compound; symmetry; case; theory; result; measured
CuAlS2; P42/m; -; r²SCAN; "hole effective mass (harmonic mean over directions) 1.153 m_0; G_VRH 8.08 GPa; VRH-averaged elastic modulus E 20.30 GPa; second-order elastic constant C11 21.35 GPa; second-order elastic constant C12 4.49 GPa"; CuAlS2 (I-42d): hole mass = 1.1 m_e (single crystal, heavy holes, topmost valence band V1, from exciton translation mass 1.0-1.3, exciton reflectivity analysis)
VPO5; C2/c; -; PBEsol; "v_t (polycrystal) 4.139 km s⁻¹; Debye temperature from elastic constants 605.3 K"; -
Ti8Ir; I4/mmm, No. 139; at 12 GPa; PBEsol; DOS near E_F (about ±0.2 eV) 1.556 states/eV per atom; -
Sr2Pd3CuBi4; P-4m2, No. 115; -; HISS; cell volume per atom 25.2 Å^3/atom; -
CoNi7; P-6m2, No. 187; -; EAM (force field); "second-order elastic constant C44 56.20 GPa; Poisson's ratio (Hill) 0.304; speed of sound (longitudinal, polycrystalline) 5.400 km s⁻¹; v_t (polycrystal) 2.866 km s⁻¹; Debye temperature from elastic constants 428.8 K"; -
Li4HfS4; I-42m, No. 121; -; r²SCAN; cell volume per atom 22.0 Å^3/atom; -
LiCdPS4; I-4, No. 82; -; DD-RSH-CAM; calculated energy gap 4.84 eV; -
Mg7MnO8; P4/mmm; -1% uniaxial strain along [110]; MACE-MPA-0+D3(BJ) (machine-learned potential); cell volume per atom 9.6 Å^3/atom; -